Within ωB97M-V//r²SCAN+rVV10, the reaction O-H* + ZnEt2 → O-ZnEt* + C2H6 (first ligand exchange) on hydroxylated m-HfO2(001) (7.6 bridging OH nm⁻²) (cell cross-section 1.06 nm² parallel to the surface) (remark: not checked against measurements) is found to have a precursor-state adsorption energy before reaction (negative = bound) of -1.22 eV, a reaction energy with both reactants and products at infinite separation of -2.09 eV, a reaction energy excluding product desorption (separated reactants to adsorbed products) of -2.48 eV and an energy of desorption of the gaseous product of 0.39 eV. Within rev-vdW-DF2//r²SCAN+rVV10, the ligand transfer F* + SiCl4 → Cl* + SiFCl3, which hands Cl to a top Al atom (originally bonded to 2 O and 2 F) on fluorine-passivated α-Al2O3(0001) with 10.2 fluorine atoms per nm² (simulation cell with a 1.37 nm² cross-section parallel to the surface) (remark: not checked against measurements; the starting site has a lower form) is found to have an adsorption energy of the unreacted molecule (negative = exothermic) of -0.24 eV, an energy of the separated products relative to the separated reactants of -0.27 eV, an E(adsorbed products) − E(separated reactants) of -0.65 eV and a ΔE_des of the gaseous product of 0.37 eV. The reaction O-H* + Si(OEt)4 → O-Si(OEt)3* + EtOH (first ligand exchange) on a-SiO2 surface, OH coverage 4.1 nm⁻² (cell cross-section 1.45 nm² parallel to the surface) was studied in ωB97M-V//r²SCAN+rVV10 (remark: not checked against measurements; one patch of a glass that a learned potential made), where its precursor-state adsorption energy before reaction (negative = bound) equals -1.55 eV, its reaction energy with both reactants and products at infinite separation equals -0.94 eV, its reaction energy from separated reactants to separated products, best site found equals -1.08 eV, its reaction energy excluding product desorption (separated reactants to adsorbed products) equals -1.53 eV and its energy of desorption of the gaseous product equals 0.59 eV. Within RPBE//r²SCAN+rVV10, the reaction In(CH3)3(g) → In(CH3)2* + CH3* (dissociative adsorption; In(CH3)2 goes to the N rest atom and CH3 to the Ga adatom) at an adatom and the nearest rest atom (bare Ga and bare N) on clean GaN(000-1)-(2×2) with Ga adatoms (cell cross-section 1.05 nm² parallel to the surface) (remark: not checked against measurements) is found to have a precursor-state adsorption energy before reaction (negative = bound) of -0.73 eV and a reaction energy with the separated reactants as the zero of energy, to the product of -2.23 eV. Within RPBE//r²SCAN+rVV10, the reaction Si2H6(g) → Si2H5* + H* (dissociative adsorption) at the two atoms of one dimer (bare Si and bare Si) on clean Si0.5Ge0.5(001)-(2×1) with a_in-plane = a_Si (ε = −2.0%) (cell cross-section 2.36 nm² parallel to the surface) (remark: not checked against measurements; one random arrangement of the alloy) is found to have a precursor-state adsorption energy before reaction (negative = bound) of 0.10 eV and a reaction energy with the separated reactants as the zero of energy, to the product of -1.50 eV. Within RPBE//r²SCAN+rVV10, the etch step (*NH)2(*O)SiF + HF(g) → (*NH)(*O)SiF2 + *NH2 (HF breaking the Si-N back bond) on amorphous Si2N2O with 1.7 × 10¹⁴ NH2/cm², 3.4 × 10¹⁴ OH/cm² and 3.4 × 10¹⁴ NH/cm² (Si site with initial bond lengths Si–F 1.59 Å, Si–O 1.64 Å, Si–N 1.69 and 1.71 Å, 1.71 Å bond cleaved, 1.18 nm² cell) (remark: not checked against measurements; one patch of a glass that a learned potential made; one site of one small amorphous model; the surface is metastable, as it has a lower form) is found to have an adsorption energy of the pre-reaction complex (negative if exothermic) of -0.36 eV. The reaction Si2H6(g) → Si2H5* + H* (dissociative adsorption) at two top atoms that surface each other across a trough (bare Si and bare Si) on H-terminated Si(110) except at the reaction site (cell cross-section 1.25 nm² parallel to the surface) was studied in HSE06-D3(BJ)//r²SCAN+rVV10 (remark: not checked against measurements), where its precursor-state adsorption energy before reaction (negative = bound) equals -0.42 eV and its reaction energy with the separated reactants as the zero of energy, to the product equals -2.67 eV. Within r²SCAN+rVV10, the reaction O-Zr(NEtMe)3* + H2O → O-Zr(NEtMe)2(OH)* + HNEtMe (co-reactant's ligand exchange; following O-H* + Zr(NEtMe)4 → O-Zr(NEtMe)3* + HNEtMe; the grafted Zr is bonded to one O and one OH of the surface) on a-InGaZnO4 surface, OH coverage 6.9 nm⁻² (cell cross-section 1.16 nm² parallel to the surface) (remark: not checked against measurements; one patch of a glass that a learned potential made) is found to have a precursor-state adsorption energy before reaction (negative = bound) of -1.12 eV, a reaction energy with both reactants and products at infinite separation of -1.10 eV, a reaction energy from separated reactants to separated products, best site found of -1.59 eV, a reaction energy excluding product desorption (separated reactants to adsorbed products) of -1.80 eV and an energy of desorption of the gaseous product of 0.70 eV. Within HSE06-D3(BJ)//r²SCAN+rVV10, the etch step (*Ge)GeF3 + HCl(g) → *GeH + GeClF3(g) (HCl breaking the last Ge-Ge back bond; once the site has reacted with 2 HF) on H-terminated Ge(100)-(2×1) (one H per dimer atom) (computational cell spanning 1.28 nm² in the surface plane) (remark: not checked against measurements) is found to have an adsorption energy of the pre-reaction complex (negative if exothermic) of -0.30 eV and a ΔE_rxn (separated reactants → separated products, best site found) of 0.33 eV. The reaction AsH3(g) → AsH2* + H* (dissociative adsorption; AsH2 goes to the Ga atom and H to the As atom) at a threefold atom at the trench's edge and the dimer atom that it bears (bare Ga and bare As) on clean GaAs(001)-β2(2×4) (2.55 nm² cell) was studied in r²SCAN+rVV10 (remark: not checked against measurements), where its precursor-state adsorption energy before reaction (negative = bound) equals -0.68 eV and its reaction energy with the separated reactants as the zero of energy, to the product equals -0.96 eV. The reaction In(CH3)3(g) + H* → In(CH3)2* + CH4(g) (exchange with a surface group; the molecule's C atom bonds to the surface group's H atom, and the rest of the molecule stays on the surface) at a surface N atom on AlN(000-1):H (H coverage of 3/4 monolayer, surface supercell of 1.00 nm²) was studied in rev-vdW-DF2//r²SCAN+rVV10 (remark: not checked against measurements), where its precursor-state adsorption energy before reaction (negative = bound) equals -1.52 eV, its reaction energy with both reactants and products at infinite separation equals -1.19 eV, its reaction energy excluding product desorption (separated reactants to adsorbed products) equals -1.37 eV and its energy of desorption of the gaseous product equals 0.18 eV. Within r²SCAN+rVV10, the etch step (*N)2(*NH)Si(NH2) + HF(g) → (*N)2SiF(NH2)···*NH2 (HF adding across the Si-N back bond (to *NH)) on β-Si3N4(0001) surface with 6.0 NH2 and 6.0 NH groups per nm² (simulation cell with a 1.50 nm² cross-section parallel to the surface) (remark: not checked against measurements) is found to have an adsorption energy of the unreacted molecule (negative = exothermic) of -0.80 eV and a reaction energy with the separated reactants as the zero of energy of 0.20 eV.